{"formula": "alpha-silicon nitride", "sg": "P31c", "xc": "r2SCAN meta-GGA", "effective mass of electrons [m₀]": 0.84, "measured": "Si3N4 (amorphous): electron mass = 0.5 m_e (film, approximate value)"}
{"formula": "CaLaFeVO6", "sg": "P1", "xc": "r2SCAN+U", "effective mass of electrons [m₀]": 3.10}
{"formula": "Rb2RuBr6", "sg": "Fm-3m", "xc": "r2SCAN+rVV10", "effective mass of electrons [m₀]": 2.10}
{"formula": "Sr2SnI6", "sg": "C2/m", "xc": "r2SCAN+rVV10", "effective mass of electrons [m₀]": 0.72}
{"formula": "Dy2CdGe4O12", "sg": "P-1", "xc": "r2SCAN meta-GGA", "effective mass of electrons [m₀]": 0.41}
{"formula": "C15H13KN2OS2", "sg": "P-1", "xc": "r2SCAN+rVV10", "effective mass of electrons [m₀]": 5.20}
{"formula": "Ca11(CN2)2N6", "sg": "P42/mnm", "xc": "r2SCAN meta-GGA", "effective mass of electrons [m₀]": 0.58}
{"formula": "CdZnPdF6", "sg": "P-31c", "xc": "r2SCAN meta-GGA", "effective mass of electrons [m₀]": 29.00}